Computed values

At the r2SCAN+rVV10 level, VKOF3 (Pc) shows a theoretical density of 3.22 g/cc, an energy above the convex hull of competing phases of 50 meV/atom and a cohesive energy (E_coh) of 4.97 eV per atom.

At the r2SCAN+rVV10 level, AcCeF6 (P21/m) shows a calculated E_gap of 1.07 eV.

According to r2SCAN+rVV10, Sr4C2Cl5 (Immm) has a magnetization M of 0.00 Bohr magnetons per atom.

According to GW (G0W0 from r2SCAN), SrKSb (P63/mmc) (start: r²SCAN) has a calculated E_gap of 1.53 eV.